DFT-r2SCAN predicts that an O atom (bonded to 1 Ga and 3 Zn; 3.52 Å from the defect) at interstitial H (charge -1; as H on metal; nearest metals Zn at 1.7 Å, In at 1.9 Å, Zn at 2.4 Å, In at 3.1 Å and Ga at 3.5 Å) in InGaZnO4 in the amorphous state (remark: not checked against measurements; a learned potential made the glass; usually not the lowest form at this charge; without the cell's charged background, about 0.2 eV higher per unit of positive charge; with the core hole its sign may differ) has an initial-state O 1s binding-energy shift (relative to its element's mean in the defect-free film) of 0.74 eV and an initial-state O 1s binding-energy shift (relative to the same atom without the defect) of -0.04 eV.

DFT-r2SCAN gives an O atom (neighbours Zn at 1.95 Å (which has 4 O), In at 2.06 Å (6 O), In at 2.08 Å (5 O)) in amorphous oxide with a metal composition of In:Ga:Zn = 3:1:2 (non-defective cell, melt-quench realization 7) (remark: not checked against measurements; a learned potential made the glass) an initial-state O 1s binding-energy shift (relative to its element's mean in the defect-free film) of -0.33 eV.

DFT-r2SCAN gives an O atom (bonded to 1 In and 2 Ga; 3.31 Å from the defect) at an O vacancy holding two H (charge 0; as two H on metals; the missing O was bonded to 3 In; nearest metals In at 1.9 Å, In at 2.2 Å, In at 2.3 Å, Zn at 2.9 Å and Zn at 3.2 Å) in amorphous oxide with a metal composition of In:Ga:Zn = 4:2:3 (remark: not checked against measurements; a learned potential made the glass; with the core hole its sign may differ) an initial-state O 1s binding-energy shift (relative to its element's mean in the defect-free film) of -0.06 eV and an initial-state O 1s binding-energy shift (relative to the same atom without the defect) of 0.09 eV.

DFT-r2SCAN predicts that an O atom (bonded to 3 Ga; 2.46 Å from the defect) at an O vacancy (charge 0; the missing O was bonded to 2 In and 2 Ga; nearest metals Ga at 1.8 Å, In at 1.8 Å, Ga at 2.2 Å, In at 2.8 Å and Ga at 3.5 Å) in non-crystalline In-Ga oxide of metal composition In:Ga = 1:2 (remark: not checked against measurements; a learned potential made the glass; includes a lasting rearrangement of the glass; with the core hole its sign may differ) has an initial-state O 1s binding-energy shift (relative to its element's mean in the defect-free film) of -0.03 eV and an initial-state O 1s binding-energy shift (relative to the same atom without the defect) of -0.29 eV.

DFT-r2SCAN predicts that an O atom (bonded to 1 In and 2 Ga; 3.63 Å from the defect) (the higher in shift of 2 such) at an O vacancy holding two H (charge 0; as two H on metals; the missing O was bonded to 1 Ga and 3 Zn; nearest metals Zn at 1.7 Å, Zn at 1.9 Å, Zn at 1.9 Å, Ga at 2.4 Å and In at 3.5 Å) in amorphous oxide with a metal composition of In:Ga:Zn = 1:2:1 (remark: not checked against measurements; a learned potential made the glass; includes a lasting rearrangement of the glass; with the core hole its sign may differ) has an initial-state O 1s binding-energy shift (relative to its element's mean in the defect-free film) of 0.15 eV and an initial-state O 1s binding-energy shift (relative to the same atom without the defect) of 0.04 eV.

DFT-r2SCAN predicts that an O atom (bonded to 3 In; 2.93 Å from the defect) at an O vacancy holding one H (charge +1; as H on metal; the missing O was bonded to 4 In; nearest metals In at 2.1 Å, In at 2.2 Å, In at 2.3 Å, In at 3.0 Å and Ga at 3.3 Å) in non-crystalline In-Ga oxide of metal composition In:Ga = 3:1 (remark: not checked against measurements; a learned potential made the glass; without the cell's charged background, about 0.2 eV higher per unit of positive charge; with the core hole its sign may differ) has an initial-state O 1s binding-energy shift (relative to its element's mean in the defect-free film) of -0.15 eV and an initial-state O 1s binding-energy shift (relative to the same atom without the defect) of 0.15 eV.

DFT-r2SCAN predicts that an O atom (bonded to 1 In and 3 Zn; 2.84 Å from the defect) at an O vacancy (charge 0; the missing O was bonded to 1 In and 3 Zn; nearest metals Zn at 1.7 Å, In at 1.9 Å, Zn at 2.1 Å, Zn at 2.4 Å and Zn at 3.2 Å) in non-crystalline In-Zn oxide of metal composition In:Zn = 1:3 (remark: not checked against measurements; a learned potential made the glass; it may ionize in a larger cell; with the core hole its sign may differ) has an initial-state O 1s binding-energy shift (relative to its element's mean in the defect-free film) of -0.04 eV and an initial-state O 1s binding-energy shift (relative to the same atom without the defect) of 0.34 eV.

DFT-r2SCAN gives an O atom (bonded to 3 Ga; 3.71 Å from the defect) at interstitial H (charge -1; as a hydroxyl; nearest metals Ga at 2.4 Å, Zn at 2.5 Å, Zn at 2.5 Å, Ga at 2.8 Å and In at 3.0 Å) in amorphous oxide with a metal composition of In:Ga:Zn = 1:4:1 (remark: not checked against measurements; a learned potential made the glass; it may ionize in a larger cell; metals trap two of the electrons, and in HSE06 such forms are almost never as stable as charge +1; without the cell's charged background, about 0.2 eV higher per unit of positive charge; with the core hole its sign may differ) an initial-state O 1s binding-energy shift (relative to its element's mean in the defect-free film) of 0.24 eV and an initial-state O 1s binding-energy shift (relative to the same atom without the defect) of 0.04 eV.

DFT-r2SCAN predicts that an O atom (bonded to 2 In and 1 Zn; to 3 In and 1 Zn without the defect; 2.84 Å from the defect) at an O vacancy holding one H (charge +1; as H on metal; the missing O was bonded to 1 In, 1 Ga and 1 Zn; nearest metals Zn at 1.8 Å, Ga at 2.0 Å, In at 2.7 Å, Zn at 3.3 Å and Zn at 3.4 Å) in amorphous oxide with a metal composition of In:Ga:Zn = 5:1:6 (remark: not checked against measurements; a learned potential made the glass; without the cell's charged background, about 0.2 eV higher per unit of positive charge; with the core hole its sign may differ) has an initial-state O 1s binding-energy shift (relative to its element's mean in the defect-free film) of -0.62 eV and an initial-state O 1s binding-energy shift (relative to the same atom without the defect) of -0.15 eV.

DFT-r2SCAN predicts that an O atom (bonded to 2 In and 1 Zn; 3.21 Å from the defect) at an O vacancy (charge +2; the missing O was bonded to 3 In; nearest metals In at 2.6 Å, In at 2.6 Å, In at 2.7 Å, In at 3.1 Å and In at 3.5 Å) in amorphous oxide with a metal composition of In:Ga:Zn = 3:1:1 (remark: not checked against measurements; a learned potential made the glass; without the cell's charged background, about 0.2 eV higher per unit of positive charge; with the core hole its sign may differ) has an initial-state O 1s binding-energy shift (relative to its element's mean in the defect-free film) of 0.06 eV and an initial-state O 1s binding-energy shift (relative to the same atom without the defect) of 0.18 eV.

DFT-r2SCAN predicts that an O atom (bonded to 3 In and 1 Ga; 3.24 Å from the defect) at an O vacancy holding one H (charge -1; as H on metal; the missing O was bonded to 3 In and 1 Ga; nearest metals Ga at 1.6 Å, In at 1.7 Å, In at 2.3 Å, In at 2.5 Å and Ga at 3.7 Å) in amorphous oxide with a metal composition of In:Ga:Zn = 3:2:1 (remark: not checked against measurements; a learned potential made the glass; it may ionize in a larger cell; metals trap two of the electrons, and in HSE06 such forms are almost never as stable as charge +1; without the cell's charged background, about 0.2 eV higher per unit of positive charge; with the core hole its sign may differ) has an initial-state O 1s binding-energy shift (relative to its element's mean in the defect-free film) of 0.04 eV and an initial-state O 1s binding-energy shift (relative to the same atom without the defect) of -0.38 eV.

DFT-r2SCAN predicts that an O atom (bonded to 1 In, 2 Ga and 1 Zn; to 1 In, 1 Ga and 1 Zn without the defect; 3.65 Å from the defect) at an O vacancy (charge +2; the missing O was bonded to 3 Ga; nearest metals Ga at 1.7 Å, Ga at 1.9 Å, Zn at 3.1 Å, Zn at 3.3 Å and Ga at 3.4 Å) in amorphous oxide with a metal composition of In:Ga:Zn = 1:3:2 (remark: not checked against measurements; a learned potential made the glass; includes a lasting rearrangement of the glass; without the cell's charged background, about 0.2 eV higher per unit of positive charge; with the core hole its sign may differ) has an initial-state O 1s binding-energy shift (relative to its element's mean in the defect-free film) of 0.20 eV and an initial-state O 1s binding-energy shift (relative to the same atom without the defect) of 0.07 eV.